Q: What does r2SCAN+D3(BJ) give for HfTi$_{4}$S$_{10}$ (P-3m1, trigonal)?
A: The E$_{form}$ is -1.63 eV per atom.